Simulation summary

With r²SCAN ΔSCF on r²SCAN+rVV10 geometries, we obtain for a C atom (in C4H11HfO2; bonded to 3 H and C; one of 2 alike) of the adsorbed product of the step O-Hf(OEt)3* → O-HfH(OEt)2* + MeCH=O (earlier: Hf(OEt)4 monomer binds at O-H and loses OEt as EtOH) on α-cristobalite SiO2(101) slab with single (Q3) silanols at a coverage of 4.9 nm⁻² (at a coverage of 0.61/nm²) (remark: not checked against measurements; the product may have lower forms) a core-level C 1s binding-energy shift (relative to C bonded to 3 H and C in gaseous Hf(OEt)4) of -0.07 eV, an initial-state part of the C 1s shift (relative to C bonded to 3 H and C in gaseous Hf(OEt)4) of 0.39 eV and a final-state (screening) part of the C 1s shift (relative to C bonded to 3 H and C in gaseous Hf(OEt)4) of -0.46 eV.